* rhombohedral Sc2Rh4ZnSn in R-3m, #166, (10-10) face, t_film = 3.8 Å: optPBE-vdW density of states within about 0.2 eV of the Fermi energy 0.459 states/eV per atom
* tetragonal CaLaPd5As2 in P4/mmm, #123, neutral Ca monovacancy (V_Ca), 36-atom supercell, referenced to the pure elements: PET-OMAD-S (machine-learned potential) E_form 3.53 eV
* Ti8Sn in I4/mmm: r²SCAN unit-cell parameter a 8.952 Å, unit cell dimension c 3.965 Å
* tetragonal Hf4NiAl in I422, #97, substitutional Ga impurity at the Al site (Ga_Al), 1/4 substitution: SG4 density of states within about 0.4 eV of the Fermi energy 1.106 states/eV per atom